Computed values

monoclinic NbW₂AgAl₅ [C2] (-0.5% isotropic strain within the (100) plane) was studied in DFT (r2SCAN), where its atomic volume equals 15.9 Å³/atom.